compound & space group & method & DOS at E$_{F}$ [per eV per atom] \\
\hline
AlHf$_{4}$S$_{8}$ & F$\bar{4}$3m & r2SCAN & 0.32 \\
In$_{5}$Se & C2/m & r2SCAN & 0.35 \\
KEuGeS$_{4}$ & P2$_{1}$ & r2SCAN+rVV10 & 0.34 \\
Sc$_{4}$Au$_{3}$Zn & R$\bar{3}$m & r2SCAN & 0.64 \\